First-principles data

We ran r²SCAN+rVV10 on a single Au adatom on hydroxylated monoclinic HfO2(-111), with 2.3 terminal OH and 2.3 bridging OH per nm² (unreacted with the surface) (remark: this method missed its lab check) and found that its adatom adsorption energy vs. free atom, sign chosen so that positive means bound is 1.28 eV. When a lone Re ad-atom directly on InP(110), with no layer in between (allowing chemical reaction with the surface) is calculated with HSE06+D3(BJ)//r²SCAN+rVV10 (remark: the same calculation in r2SCAN+rVV10 missed its lab check; it reacts with the surface, and a lower structure may well be missing), the adatom adsorption energy vs. free atom, sign chosen so that positive means bound is 3.92 eV. We ran DFT (PBEsol) on a Re adatom on Al(111) (unreacted with the surface) (remark: the same calculation in r2SCAN+rVV10 missed its lab check) and found that its adatom adsorption energy vs. free atom, sign chosen so that positive means bound is 5.09 eV. When isolated Pd_ad on H:Si(100)-(2×1) (one Si–H bond per dimer atom) (allowing chemical reaction with the surface) is calculated with r²SCAN+rVV10 (remark: this method missed its lab check; an atom lies within the surface; it reacts with the surface, and a lower structure may well be missing), the adatom adsorption energy vs. free atom, sign chosen so that positive means bound is 4.06 eV. We ran rev-vdW-DF2 on a single Mg adatom on β-Si3N4(10-10) with 4.5 NH2 and 4.5 NH per nm² (unreacted with the surface) (remark: the same calculation in r2SCAN+rVV10 missed its lab check) and found that its adatom adsorption energy vs. free atom, sign chosen so that positive means bound is 0.27 eV. When a single Fe adatom on monolayer 1T-PtSe2 (unreacted with the surface) is calculated with HSE06+D3(BJ)//r²SCAN+rVV10 (remark: the same calculation in r2SCAN+rVV10 missed its lab check; rests on an intact structure that is metastable against reacting with the surface), the adatom adsorption energy vs. free atom, sign chosen so that positive means bound is 1.58 eV. We ran DFT (PBEsol) on a single niobium adatom on the (111) surface of TiN with a full monolayer of oxygen where the next nitrogen layer would be (unreacted with the surface) (remark: the same calculation in r2SCAN+rVV10 missed its lab check; the program warned about an electronic state; an idealized termination) and found that its adatom adsorption energy vs. free atom, sign chosen so that positive means bound is 6.11 eV. We ran rev-vdW-DF2 on a single Co adatom on α-cristobalite SiO2(101) with 4.9 single silanols per nm² (unreacted with the surface) (remark: the same calculation in r2SCAN+rVV10 missed its lab check) and found that its adatom adsorption energy vs. free atom, sign chosen so that positive means bound is 0.65 eV. We ran RPBE on a single Mg adatom on Ru(0001) (unreacted with the surface) (remark: the same calculation in r2SCAN+rVV10 missed its lab check) and found that its adatom adsorption energy vs. free atom, sign chosen so that positive means bound is 1.97 eV. When a lone Nb ad-atom directly on AlN(10-10), with no layer in between (unreacted with the surface) is calculated with rev-vdW-DF2 (remark: the same calculation in r2SCAN+rVV10 missed its lab check; the program warned about an electronic state), the adatom adsorption energy vs. free atom, sign chosen so that positive means bound is 4.18 eV. When a single Co adatom on bare Si0.5Ge0.5(100), with buckled dimers (p(2×2)) (including any reaction with the surface) is calculated with DFT (PBEsol) (remark: the same calculation in r2SCAN+rVV10 missed its lab check; an atom lies within the surface; it reacts with the surface, and a lower structure may well be missing), the adatom adsorption energy vs. free atom, sign chosen so that positive means bound is 5.43 eV. When a Re adatom on Ti(0001) (unreacted with the surface) is calculated with RPBE (remark: the same calculation in r2SCAN+rVV10 missed its lab check; the slab's magnetism may be an artefact), the adatom adsorption energy vs. free atom, sign chosen so that positive means bound is 5.89 eV.